At the optB86b-vdW level, the (101) surface of Cu2PSe4 (space group I-42m) (9.7 Å film) (remark: doubtful: it includes the strain energy of another functional's geometry) shows a surface energy γ of 0.40 J/m².
According to DFT-PBEsol, the (110) surface of MgTm (space group Pm-3m) (5.4 Å film) has a surface energy γ of 0.79 J/m².
According to DFT-r2SCAN, the (100) face of Mg2HfGa5 (space group I4/mmm) (8.0 Å thick layer) has a surface energy γ of 0.98 J/m².
At the r²SCAN+D3(BJ) level, the (001) face of Ca2GeS4 (space group Fddd) (11.3 Å thick layer) shows a surface energy γ of 0.56 J/m².
At the optPBE-vdW level, the (100) face of trirutile LiNbWO6 (7.0 Å thick layer) (remark: doubtful: it includes the strain energy of another functional's geometry) shows a surface energy γ of 0.99 J/m².
According to DFT-r2SCAN, the (110) face of CoCu2Al2 (space group I4mm) (8.4 Å thick layer) has a surface energy γ of 1.42 J/m².
At the PET-OMat-S (machine-learned potential) level, the (100) face of Pd3Ni7 (space group C2/m) (6.4 Å thick layer) shows a surface energy γ of 1.95 J/m².
At the DFT-PBEsol level, the (100) face of Ti2CuH2 (space group I4/mmm) (7.8 Å thick layer) shows a surface energy γ of 2.03 J/m².
At the EAM (force field) level, the (001) surface of Co2Cu2Al (space group I4/mmm) (14.2 Å film) shows a surface energy γ of 1.57 J/m².
According to HSE03, the (110) face of SrMgLaIn (space group F-43m) (11.2 Å thick layer) (remark: doubtful: it includes the strain energy of another functional's geometry) has a surface energy γ of 0.67 J/m².
According to r²SCAN+D3(BJ), the (001) face of K2CdSnS4 (space group I-42m) (16.8 Å thick layer) has a surface energy γ of 1.00 J/m².
At the DFT-r2SCAN level, the (110) surface of VNi (space group P4/mmm) (7.0 Å film) shows a surface energy γ of 2.94 J/m².